Computed values

formula, symmetry, case, functional, remark, result, experimental value
cubic perovskite PZO, -, -, vdW-DF-C09, doubtful, hole eff. mass (directional harmonic avg.) 1.587 m_e, -
IrRu, P4/mmm, -, WC, -, D(E) averaged from about 0.2 eV below to about 0.2 eV above EF 0.939 states/eV per atom; average electron speed at the Fermi level 6.714 10⁵ m/s, -
Co4AlTa, F-43m, -, DFT-PBEsol, -, D(E) averaged from about 0.2 eV below to about 0.2 eV above EF 1.224 states/eV per atom, -
Ti2Co3Si4, P-3m1, -, MACE-MPA-0 (machine-learned potential), -, lowest zone-center optical phonon frequency (negative if imaginary) 98.33 cm^-1, -
GeSb2Se4, I-4m2, -, DFT-PBEsol, -, theoretical density 5.928 g/cm3; mean nearest-neighbour distance 2.787 Å; cell parameter a 5.641 Å; length of lattice vector c 11.13 Å; mean first-shell distance at the Se site 2.814 Å, -
Ta4O5S5, P-1, -, DFT-r2SCAN, doubtful: it includes the strain energy of another functional's geometry, ΔEf -1.74 eV per atom, -
rubidium tin bromide, Pm-3m, -, DFT-r2SCAN, without LO-TO splitting, maximum zone-center phonon frequency (no LO-TO splitting) 44 cm^-1, -
Cu2Co, P-3m1, -, DFT-r2SCAN, -, total magnetic moment per atom 0.58 μB/atom, -
LN, P4mm, strained +1.12% in shear between [001] and [110], DFT-PBEsol, -, mean nearest-neighbour distance 1.923 Å; shortest O–neighbor distance in the first coordination shell 1.792 Å; maximum distance from O to its first-shell neighbors 2.092 Å, -
indium(I) iodide, -, "nanosheet, +0.5% in-plane uniaxial strain perpendicular to the shortest lattice vector", GLLB-SC, -, calculated Eg^dir 3.516 eV, -
FeAgK2F6, Fm-3m, uniaxial [111] strain of -2%, DFT-PBE, not the ground state, total magnetic moment per atom 0.50 μB/atom, -
B3 zinc(II) oxide, -, uniaxial [111] strain of -3%, GW (G0W0 from LDA), -, calculated Eg^dir 2.123 eV, "unstrained ZnO (zinc blende, F-43m): band gap = 3.27 eV"
Mn2PCl, P4mm, -, rev-vdW-DF2, -, ΔEf -0.22 eV per atom, -
MoFe, Pm-3m, -, vdW-DF-cx, -, density of states at the Fermi level 1.104 states/eV per atom; average electron speed at the Fermi level 3.624 10⁵ m/s; electron spin polarization in an energy window around EF 48.10 %; G_Hill 57.79 GPa; modulus of elasticity (Hill average) 160.7 GPa; C11 275.1 GPa, -
RbCsFCl, P4mm, -, GW (G0W0 from PBE), -, calculated Eg^dir 7.682 eV, -
Al2GaAs3, Imm2, -, GLLB-SC, -, hole eff. mass (directional harmonic avg.) 0.230 m_e, -